Crystal  Symmetry  Theory  Remark  Highest-frequency Γ mode without LO–TO splitting [cm^-1]
Mn2CrCGe  I4/mcm  SevenNet-l3i5 (machine-learned potential)  without LO-TO splitting  838
Y2CoAl  P4/mmm  PET-OMat-S (machine-learned potential)  without LO-TO splitting  231
ScBi4SbTe9  #8  SevenNet-l3i5+D3(BJ) (machine-learned potential)  without LO-TO splitting  206
Ti7Sn4  R-3m  DFT-PBEsol  without LO-TO splitting  295
Pd8Si2S  #12  MACE-MPA-0 (machine-learned potential)  doubtful: it relaxed to a cell whose proportions differ from the given one's by over 8%; without LO-TO splitting  298
Mg3Y2Co2  #65  DFT-PBEsol  without LO-TO splitting  250
Mg8Rh2Au  #12  MACE-MPA-0 (machine-learned potential)  without LO-TO splitting  299
BaMgAg  #139  DFT-PBEsol  without LO-TO splitting  216
BaSr2FeO5  #71  SevenNet-l3i5 (machine-learned potential)  without LO-TO splitting  507
Fe7Pt6  R-3m  PET-OMat-S (machine-learned potential)  without LO-TO splitting  355
AgIBr2  #12  SevenNet-0+D3(BJ) (machine-learned potential)  doubtful: it relaxed to a cell whose proportions differ from the given one's by over 8%; without LO-TO splitting  170
Na6CdGe2  #12  PET-OMat-S (machine-learned potential)  without LO-TO splitting  210
ZrIrP  #62  DFT-PBEsol  without LO-TO splitting  396
CaPd2Sn  P63/mmc  DFT-PBEsol  without LO-TO splitting  219
V7Co6  R-3m  DFT-PBEsol  without LO-TO splitting  404
MgPbSSe  #187  SevenNet-0 (machine-learned potential)  without LO-TO splitting  308